Formula & Symmetry & Functional & Bulk modulus [GPa] \\
\hline
V$_3$CoN & Cmcm, orthorhombic & DFT (r2SCAN) & 239 \\
Dy$_3$Os & Pnma, orthorhombic & DFT (r2SCAN) & 69 \\
Ba4Sr4Ca5 & I4/m & DFT (r2SCAN) & 12 \\
CuRhO$_2$ & P6$_3$/mmc, hexagonal & DFT (r2SCAN) & 184 \\
Sr2Pt4CuGe3 & P-4m2 & DFT (r2SCAN) & 114 \\
Ti$_2$NbP & Cmcm, orthorhombic & DFT (r2SCAN) & 173 \\
La$_2$RuIrGe$_4$ & Amm2, orthorhombic & DFT (r2SCAN) & 110 \\
ZrMn6Ge5Sb & P-6m2 & DFT (r2SCAN) & 125 \\
La$_3$Sc & Pm-3m, cubic & DFT (r2SCAN) & 30 \\
Ba$_2$AlMoO$_6$ & I4/mmm, tetragonal & r²SCAN+U & 171 \\
Y$_2$Pd$_3$AuSi$_4$ & P-4m2, tetragonal & DFT (r2SCAN) & 139 \\
NbMo7 & P4/mmm & DFT (r2SCAN) & 260 \\
La$_4$Si$_7$ & C222$_1$, orthorhombic & DFT (r2SCAN) & 77 \\
Cs$_2$PoBr$_6$ & Fm-3m, cubic & r²SCAN+rVV10 & 15 \\
Tl$_3$PS$_4$ & Pnma, orthorhombic & r²SCAN+rVV10 & 23 \\
Ba$_5$P$_4$ & Cmce, orthorhombic & r²SCAN+rVV10 & 39 \\
BaCa$_2$Ti$_2$O$_7$ & I4/mmm, tetragonal & DFT (r2SCAN) & 160 \\
BaIr$_2$Sn$_2$ & P4/nmm, tetragonal & DFT (r2SCAN) & 105 \\
Sr5Rh2Zn5 & C2/m & DFT (r2SCAN) & 32 \\
Rh$_3$Al & I4/mmm, tetragonal & DFT (r2SCAN) & 241 \\
CdBeTe2 & Pna21 & r²SCAN+rVV10 & 51 \\
Rh4Zn2GaSn & P4/mmm & DFT (r2SCAN) & 200 \\
LaCu$_2$Zn$_5$ & Immm, orthorhombic & DFT (r2SCAN) & 86 \\
Ba2Co(BO3)2 & C2/m & r²SCAN+U & 70 \\